{"compound": "Na₂TiTeO₆", "space_group": "R3̄", "method": "DFT (PBEsol)", "lowest zone-center optical phonon frequency (negative if imaginary) [1/cm]": 74.41}